DFT results

1. monoclinic BiCuO$_2$(010) (C2/m), outermost layer BiCuO$_2$, subsurface BiCuO$_2$, from the bulk band edges: r2SCAN E$_{vac}$ − E$_{CBM}$ 3.57 eV
2. monoclinic KNbS$_4$ (C2/c), neutral Vac$_{\mathrm{S}}$ defect, site 8f at 0.1 0.26 0.65, S-rich: r2SCAN+rVV10 E$_f$ (unrelaxed) 1.10 eV, net moment change 0.0 μB
3. zinc-blende boron arsenide, Sn$_{\mathrm{i}}$ diffusion, +2 charge state: HSE06 (remark: r2SCAN's barrier changed by +1.13 eV from the smaller supercell to the larger, so it may not be converged in the cell's size; In r2SCAN the search met a form with two or more host atoms on other elements' sites, 2.9 eV under the path's top) migration barrier for 3D diffusion 3.09 eV
4. Hf3Si2 (P4/mbm), (110) surface, ending in Hf over 2 Hf and, on the other side, ending in Si over Hf2Si2: r2SCAN average surface energy 2.41 J m-2, half the trace of the mean surface stress tensor (tensile positive) 2.2 N/m
5. orthorhombic MgMn$_2$Se$_3$(101) (Immm), outermost layer MnSe, subsurface MgSe, from the bulk band edges: HSE06 E$_{vac}$ − E$_{CBM}$ 2.94 eV
6. rhombohedral CoSn(BO$_3$)$_2$(01-12) (R-3), outermost layer half a plane of B$_2$O$_2$, subsurface 2 O, from the bulk band edges: r2SCAN+U VBM depth below vacuum 7.79 eV
7. cubic Ca$_3$Ni$_4$Si$_4$(100) (I-43m), outermost layer 3 Ca, subsurface 2 Ni: r2SCAN work function 2.95 eV
8. ordered ferroelectric Hf$_{0.5}$Zr$_{0.5}$O$_2$, Co$_{\mathrm{i}}$ diffusion, neutral, unpaired electrons: 1: RPA+ on r2SCAN's orbitals (remark: this method missed its lab check) [1 0 0] migration barrier 1.65 eV
9. Ba3CaIr2O9 (C2/c), neutral Ir vacancy, Ir-rich: r2SCAN defect formation enthalpy ΔH$_f$ 5.48 eV
10. perovskite TlCrO$_3$(100), outermost layer 2 O, subsurface TlO: r2SCAN+U on-site magnetic moment μ of the outermost Cr atoms 2.28 μB
11. tetragonal lead tellurite, O$_{\mathrm{i}}$ defect: r2SCAN with HSE06 band edges (remark: further charges may be stable) (2+/0) thermodynamic transition level above the valence band edge 0.65 eV, (2+/0) thermodynamic transition level below the conduction band edge 3.17 eV, (0/2-) thermodynamic transition level above the valence band edge 2.32 eV, (0/2-) thermodynamic transition level below the conduction band edge 1.50 eV
12. YRuO3 (Pnma), (001) surface, ending in 2 O over O: r2SCAN on-site magnetic moment μ of the outermost Ru atoms 1.42 μB